Calculations on Al3SbAs2 (P-3m1) (P-3m1 chemical order, 17% hetero-pairs) with r²SCAN yield a density of states within about 0.4 eV of the Fermi level of 0.281 states/eV per atom and an energy relative to the P-3m1 order with 33% unlike pairs of 5.496 meV/atom.

Calculations on TaMo3S8 (Imm2) (at 3 GPa) with GFN1-xTB (tight binding) yield a density of states within about 0.4 eV of the Fermi level of 0.340 states/eV per atom.

Calculations on Ca5Au2 (C2/c) with LDA yield a density of states within about 0.4 eV of the Fermi level of 0.828 states/eV per atom.

Calculations on HfRhPb (Pnma) (+1.5% [100] uniaxial strain) with HSE06 yield a density of states within about 0.4 eV of the Fermi level of 0.454 states/eV per atom.